Simulation summary

Task: estimate the HSE result for S3 Se1 Sn1 W1 (space group Pmm2) (remark: doubtful: it includes the strain energy of another functional's geometry).
Answer: formation enthalpy -0.20 eV atom⁻¹

Q: What does HSE give for Ir3RhP8 (space group P1)?
A: The formation enthalpy is -0.90 eV atom⁻¹.

Q: What does PET-OMAD-S+D3(BJ) (machine-learned potential) give for Hf1 Se4 Te1 (space group P2/m)?
A: The formation enthalpy is -0.63 eV atom⁻¹.

Task: estimate the r²SCAN result for Ga1 In1 Pt4 Zn2 (space group Amm2).
Answer: formation enthalpy -0.55 eV atom⁻¹

Q: What does HSE06+D3(BJ) give for an ultrathin sheet of O11 Ta2 W2 (space group R-3m) (1 layer) (remark: doubtful: it includes the strain energy of another functional's geometry)?
A: The formation enthalpy is -2.33 eV atom⁻¹.

Task: estimate the r²SCAN result for C5 O1 Zr6 (space group C2/m).
Answer: formation enthalpy -1.43 eV atom⁻¹

Q: What does HSE give for Ti2W2AlC3 (space group P-6m2)?
A: The formation enthalpy is -0.42 eV atom⁻¹.

Task: estimate the HSE result for Ni1 Pd2 (space group I4/mmm) (remark: doubtful: it includes the strain energy of another functional's geometry).
Answer: formation enthalpy -0.22 eV atom⁻¹

Q: What does LDA give for Cd2 S1 Te3 Zn2 (space group Cmm2) (remark: doubtful: it includes the strain energy of another functional's geometry)?
A: The formation enthalpy is -0.41 eV atom⁻¹.

Task: estimate the HSE result for Ag1 Co1 La2 (space group P2_1/m) (remark: doubtful: it includes the strain energy of another functional's geometry).
Answer: formation enthalpy 0.00 eV atom⁻¹

Q: What does HSE give for TiRhCoSn (space group F-43m) (remark: not the ground state; doubtful: it includes the strain energy of another functional's geometry)?
A: The formation enthalpy is -0.82 eV atom⁻¹.

Task: estimate the LDA result for C4 Nb3 V3 (space group Amm2).
Answer: formation enthalpy -0.22 eV atom⁻¹

Q: What does SevenNet-0 (machine-learned potential) give for Co1 Mn1 Ni3 Pt4 (space group Imm2)?
A: The formation enthalpy is -0.10 eV atom⁻¹.

Q: What does r²SCAN give for Ga10 Pd1 Sr2 (space group I4/mmm)?
A: The formation enthalpy is -0.49 eV atom⁻¹.

Task: estimate the HSE result for Hf2Au3 (space group P4/nmm) (remark: doubtful: it includes the strain energy of another functional's geometry).
Answer: formation enthalpy -0.59 eV atom⁻¹

Task: estimate the r²SCAN result for ScCuSSe (space group C2/m).
Answer: formation enthalpy -1.41 eV atom⁻¹

Q: What does r²SCAN give for Cu1 In1 (space group P6/mmm)?
A: The formation enthalpy is -0.05 eV atom⁻¹.

Q: What does PET-OMat-S (machine-learned potential) give for AuAg4Al (space group Cmmm)?
A: The formation enthalpy is -0.12 eV atom⁻¹.

Q: What does SevenNet-0 (machine-learned potential) give for As4 Ir1 Ru3 Sc2 (space group C222)?
A: The formation enthalpy is -0.61 eV atom⁻¹.

Task: estimate the MACE-MPA-0 (machine-learned potential) result for Co3Cu4 (space group R3m).
Answer: formation enthalpy 0.07 eV atom⁻¹

Task: estimate the mBEEF result for Y4In5Se3 (space group C2/m) (remark: doubtful: it includes the strain energy of another functional's geometry).
Answer: formation enthalpy -0.98 eV atom⁻¹

Task: estimate the MACE-MPA-0 (machine-learned potential) result for Li6 Nb1 O8 Ta1 (space group P-1).
Answer: formation enthalpy -2.52 eV atom⁻¹

Q: What does GGA-PBEsol give for Ag1 Ca2 Cu1 La2 Pd2 (space group Cm)?
A: The formation enthalpy is -0.46 eV atom⁻¹.

Q: What does LDA give for Cr2TaNbF12 (space group I4/mmm) (remark: doubtful: it includes the strain energy of another functional's geometry)?
A: The formation enthalpy is -2.82 eV atom⁻¹.

Task: estimate the optB86b-vdW result for C6 Cr3 Mo2 W1 (space group P3m1) (remark: doubtful: it includes the strain energy of another functional's geometry).
Answer: formation enthalpy -0.12 eV atom⁻¹

Q: What does TM give for Pd2AgCu3 (space group P4/mmm) (remark: doubtful: it includes the strain energy of another functional's geometry)?
A: The formation enthalpy is -0.06 eV atom⁻¹.

Task: estimate the LDA result for Cd2 Mg2 S3 Se1 (space group Pmmm) (remark: doubtful: it includes the strain energy of another functional's geometry).
Answer: formation enthalpy -1.01 eV atom⁻¹

Task: estimate the r²SCAN result for Ag2 Sn1 Y2 (space group P4/mbm).
Answer: formation enthalpy -0.48 eV atom⁻¹

Task: estimate the GGA-PBEsol result for Br3 I1 Na1 (space group P-1).
Answer: formation enthalpy -0.84 eV atom⁻¹

Task: estimate the GGA-PBEsol result for Al1 Ca4 Ga1 Ir2 Rh2 (space group C2).
Answer: formation enthalpy -0.56 eV atom⁻¹

Task: estimate the r2SCAN+D3(BJ) result for Hf1 S4 Se2 Sn3 Te2 (space group Cm).
Answer: formation enthalpy -0.65 eV atom⁻¹

Task: estimate the GGA-PBEsol result for Al1 N6 Sc2 Y3 (space group C2/m).
Answer: formation enthalpy -1.69 eV atom⁻¹